WO₂(C₉H₆NO)(OH)₂⁻ (aq), distorted octahedral, singlet, ligand bound by 1 phenolic O and 1 ring N; ligand, in any protonation state: 8-hydroxyquinolinate by ωB97M-V/SMD//B3LYP-D4 with no outer waters => IAO charge on W 2.03 e, intrinsic atomic orbital charge on the 8-hydroxyquinolinate ligand -0.49 e, average IAO charge per oxo ligand -0.78 e, mean partial charge per coordinated hydroxide in the intrinsic atomic orbital basis -0.49 e, net atomic charge of the most positive H from IAO population analysis 0.396 e